Simulation summary

formula, space group, functional, remark, ΔH_mix relative to Mn3Fe8Si5 (Pm-3m) and Mn3Cr8Si5 (Pm-3m) [meV atom⁻¹], ν (Hill average), polycrystalline longitudinal sound velocity [km/s], isotropic aggregate VS [km/s], θD^el [K]
Mn3Cr5Fe3Si5, "R3m, #160", DFT-PBEsol, doubtful, -17.21, 0.339, 6.586, 3.248, 487.5